Simulation summary

r²SCAN+rVV10 run on amorphous Ta0.69Ga0.26Bi0.05O2.19 (remark: a learned potential made the glass; this method failed its lab check; its conductivities tend to be low) finished: Allen-Feldman thermal conductivity (600 K) = 0.773 W/(m K)
r²SCAN+rVV10 run on amorphous Si0.61La0.3B0.09O1.8 (remark: a learned potential made the glass; this method failed its lab check; its conductivities tend to be low) finished: Allen-Feldman thermal conductivity (100 K) = 0.353 W/(m K), Allen-Feldman thermal conductivity (150 K) = 0.465 W/(m K), Allen-Feldman thermal conductivity (200 K) = 0.542 W/(m K), Allen-Feldman thermal conductivity (250 K) = 0.598 W/(m K), Allen-Feldman thermal conductivity (400 K) = 0.697 W/(m K), Allen-Feldman thermal conductivity (500 K) = 0.733 W/(m K)